{"compound": "gaseous ReBr5⁺", "system": "doublet, cation of: rhenium pentabromide", "method": "ωB97M-V//ωB97X-D3(BJ)", "quartet–doublet electronic energy gap (E_Q − E_D) [eV]": 0.19}
{"compound": "gaseous Mo(CO)2⁻", "system": "doublet, anion of: dicarbonylmolybdenum", "method": "B2GP-PLYP-D3(BJ)//ωB97X-D3(BJ)", "quartet–doublet electronic energy gap (E_Q − E_D) [eV]": 0.33}
{"compound": "gaseous MoOCl(OtBu)⁻", "system": "doublet, anion of: (tert-butoxo)chlorooxomolybdenum", "method": "PBE0-D3(BJ)//ωB97X-D3(BJ)", "quartet–doublet electronic energy gap (E_Q − E_D) [eV]": 0.17}
{"compound": "gaseous ZrEt", "system": "name: ethylzirconium", "method": "r2SCAN-D4//ωB97X-D3(BJ)", "remark": "a ground state's spin is unsure", "quartet–doublet electronic energy gap (E_Q − E_D) [eV]": -0.14}
{"compound": "gaseous RhH2Cl⁺", "system": "doublet, rearranged, cation of: chlorodihydridorhodium", "method": "r2SCAN-D4//ωB97X-D3(BJ)", "remark": "a ground state's spin is unsure", "quartet–doublet electronic energy gap (E_Q − E_D) [eV]": 0.09}
{"compound": "gaseous Rh(O)H⁻", "system": "doublet, anion of: hydridooxorhodium", "method": "r2SCAN-D4//ωB97X-D3(BJ)", "remark": "a ground state's spin is unsure", "quartet–doublet electronic energy gap (E_Q − E_D) [eV]": 0.39}
{"compound": "gaseous Rh(NMe2)2", "system": "name: bis(dimethylamido)rhodium", "method": "PBE0-D3(BJ)//ωB97X-D3(BJ)", "quartet–doublet electronic energy gap (E_Q − E_D) [eV]": 0.45}
{"compound": "gaseous MoOFCl⁻", "system": "doublet, anion of: chlorofluorooxomolybdenum", "method": "PBE0-D3(BJ)//ωB97X-D3(BJ)", "quartet–doublet electronic energy gap (E_Q − E_D) [eV]": 0.19}